Calculated properties

Formula; Symmetry; Case; Theory; Remark; Result
CaFe2O4; P-1; -; r2SCAN+U; -; volume per atom 12 Å³ per atom
Al6C3N2; R-3m; -; DFT-HSE06; -; calculated band gap 0.4 eV
Nb2I7Br; Pc; non-spin-polarized; r2SCAN+rVV10; -; "density 5.44 g/cc; E_coh per atom 3.13 eV/atom"
CoSn-type RhPb; -; -; DFT-r2SCAN; -; "density 12.28 g/cc; E_coh per atom 4.28 eV/atom; N(E_F) 0.32 per eV per atom"
CaP; P-62m; -; HSEsol; -; magnetization M 0.0 μ_B/atom
Ra2BaWO6; R-3; -; DFT-r2SCAN; -; volume per atom 18 Å³ per atom
NaLiBa2H6; Fm-3m; -; DFT-r2SCAN; -; "density 3.71 g/cc; E_coh per atom 2.62 eV/atom"
Cs2FeGaS4; C2; -; r2SCAN+rVV10; -; volume per atom 30 Å³ per atom
NaVI3; R-3; -; DFT-r2SCAN; -; "maximum on-site magnetic moment 2.69 μB; spontaneous magnetization 0.21 T; energetic preference for ferromagnetism over the lowest-lying alternative ordering 0.0 meV per magnetic atom"
TcMn2C; Pnma; -; DFT-r2SCAN; -; formation enthalpy 0.0 eV/atom
NiFeF6; R32; -; r2SCAN+U; -; "density 4.06 g/cc; decomposition energy (negative if stable) 26 meV atom⁻¹"
Na2CdCl4; Pbam; -; DFT-r2SCAN; -; "density 3.02 g/cc; decomposition energy (negative if stable) 5 meV atom⁻¹; E_coh per atom 2.99 eV/atom"
Mg3Fe3O8; C2/m; -; r2SCAN+U; the magnetic order is undecided; "maximum on-site magnetic moment 3.95 μB; spontaneous magnetization 1.09 T; spin polarization ratio at the Fermi energy (absolute value) 100 %; energetic preference for ferromagnetism over the lowest-lying alternative ordering 0.0 meV per magnetic atom"
LuAgPb; P-62m; -; DFT-r2SCAN; -; "density 11.50 g/cc; decomposition energy (negative if stable) 20 meV atom⁻¹; E_coh per atom 3.70 eV/atom; N(E_F) 0.12 per eV per atom"
Mo3Se4S2; Cmcm; -; DFT-r2SCAN; -; volume per atom 21 Å³ per atom
La2MnGeO6; R-3; -; r2SCAN+U; -; calculated minimum direct band gap 3.00 eV
W2CoOsB2; Pmc21; -; DFT-r2SCAN; -; volume per atom 11 Å³ per atom
LiAuI2; P3221; -; r2SCAN+rVV10; -; "density 5.92 g/cc; decomposition energy (negative if stable) 42 meV atom⁻¹; E_coh per atom 2.75 eV/atom"
Ba5Ir5Ga; Amm2; -; DFT-r2SCAN; -; formation enthalpy -0.3 eV/atom
LiCrO2; Fd-3m; -; r2SCAN+U; -; calculated band gap 3.4 eV
CaMoF6; Fm-3m; -; DFT-HSE06; -; "calculated minimum direct band gap 2.27 eV; density 2.78 g/cc"
Tl2CoVCl6; Fm-3m; -; r2SCAN+U; -; "frozen-geometry energy gain of ferromagnetic over antiparallel order 5.5 meV per magnetic atom; change in ferromagnetic stabilization energy per 1% increase in volume 0.00 meV per magnetic atom; relative volume excess of the ferromagnetic state over the antiparallel spin state 0.00 %; local moment size ratio m_FM/m_AFM 1.00"
ZrNi2Be2Si; P-62m; -; DFT-r2SCAN; -; magnetization M 0.0 μ_B/atom
Gd2Si2B3; Immm; -; DFT-PBE; -; B_0 109 GPa
Lu2CS; P63/mmc; -; DFT-r2SCAN; -; "density 9.35 g/cc; decomposition energy (negative if stable) 19 meV atom⁻¹; E_coh per atom 6.34 eV/atom"
NbSe2Br2; C2/m; -; vdW-DF-cx; -; "density 5.40 g/cc; decomposition energy (negative if stable) -14 meV atom⁻¹"
botallackite (Cu2(OH)3Cl); -; -; r2SCAN+rVV10; -; "G 25 GPa; Young's modulus 63 GPa"
LiAlF4; F-43m; -; DFT-HSE06; -; calculated band gap 9.3 eV
TlCr3V2Se8; C2/m; -; DFT-r2SCAN; -; "density 6.07 g/cc; decomposition energy (negative if stable) 14 meV atom⁻¹; E_coh per atom 3.87 eV/atom; N(E_F) 0.18 per eV per atom"
K2P4O11; C2; -; DFT-PBEsol; -; formation enthalpy -2.2 eV/atom
BaSr2As2; Pnma; -; DFT-r2SCAN; -; volume per atom 39 Å³ per atom
CsPt3Tl; Pmmn; -; DFT-r2SCAN; -; magnetization M 0.0 μ_B/atom